DFT (r2SCAN) gives tetragonal Zr-Co-Sn compound ZrCo4Sn6 [#121] a formation enthalpy of -0.01 eV/atom.